Computed values

According to rev-vdW-DF2, the reaction HfH(cyclo[CCHCHCHCH])Cl* → HfHCl* + cyclo[CCHCHCHCH]* on Hf/N-terminated HfN(100) (remark: DFT didn't follow the whole path) has a Hf-C distance in the transition state (breaking bond) of 4.24 Å, a magnitude of the transition state's imaginary frequency (rigid slab) of 47 cm-1, a net Bader charge on the adsorbate in the transition state of -1.57 e and a zero-point correction to the forward barrier of -0.10 eV.